DFT results

TiVN2 (#166), 1 + 1 superlattice by RPA@r²SCAN => energy of formation -1.42 eV/atom
AuAg (R-3m) by vdW-DF-C09 => energy of formation -0.05 eV/atom; vs measured: Ag0.5Au0.5 (alloy, Fm-3m): formation enthalpy = -0.95 kcal/mol, or -0.0412 eV/atom (solid solution)
RuWO4 (#113), 2 + 2 superlattice by SCAN => energy of formation -1.77 eV/atom
VIr2Si3 (#160) by PBEsol => energy of formation -0.60 eV/atom
Rh2AlGa (Fm-3m), 1 + 1 superlattice by RPA@r²SCAN => energy of formation -0.91 eV/atom
WPt2Co (#40) by r²SCAN+rVV10 (remark: doubtful: it includes the strain energy of another functional's geometry) => energy of formation -0.12 eV/atom
Ag6InSn (#65), 1 + 1 superlattice by PBEsol => energy of formation -0.05 eV/atom
FeB-type titanium monosilicide (#62) by MS-B86bl => energy of formation -0.74 eV/atom; vs measured: formation enthalpy = -39.2 kcal/mol, or -0.85 eV/atom (298 K)
niobium monoselenide (#187) by LDA => energy of formation -0.71 eV/atom
LaIrAs (I41md) by r2SCAN => energy of formation -1.20 eV/atom
Ti6O (#162) by GAM (remark: doubtful: it includes the strain energy of another functional's geometry) => energy of formation -0.65 eV/atom
FrCdAs (#187) by r²SCAN+SOC => energy of formation -0.49 eV/atom